Computed values

formula & space group & method & result \\
\hline
TiSn & Pnma & r2SCAN & interband ε$_2$ averaged over 800–2500 nm 36 \\
Y5Ni2Te2 & Cmcm & r²SCAN+rVV10 & interband ε$_2$ averaged over 800–2500 nm 26 \\
Sc$_3$I$_7$Cl & Cm & r²SCAN+rVV10 & main component V$_{zz}$ of the EFG tensor at Cl -2.46 ×10²¹ V/m²; EFG asymmetry (Cl) 0.01; abs(C$_Q$) for Cl 4.86 MHz; highest Cl NQR frequency 2.43 MHz \\
KNp(SO$_4$)$_2$ & P$\bar{1}$ & r²SCAN+U & Bader partial charge averaged over K sites 0.90 e; Bader partial charge averaged over Np sites 2.36 e; Bader partial charge averaged over S sites 4.08 e; Bader partial charge averaged over O sites -1.43 e \\